DFT results

Formula & System & Theory & Cu-P distance in the transition state (breaking bond) [Å] & Magnitude of the transition state's imaginary frequency (rigid slab) [cm-1] & Net Bader charge on the adsorbate in the transition state [e] & Zero-point correction to the forward barrier [eV] \\
\hline
reaction Cu(P(CH3)3)(acac)* → Cu(acac)* + P(CH3)3* on Al-terminated θ-CuAl2(001) precovered with 15.9 Al per nm² & 1.83 nm² cell, acac: acetylacetonate & rev-vdW-DF2 & 2.73 & 61 & -1.72 & 0.01 \\